DFT results

Zr2NbCN2 (Imm2), (010) surface, 9.1 Å film / r2SCAN / surface energy per unit area: 1.55 J/m2
Ge$_{2}$SiC (P3m1), (11$\bar{2}$0) facet, thickness t = 7.0 Å / PET-MAD-S 1.6 (machine-learned potential) / surface energy per unit area: 0.67 J/m2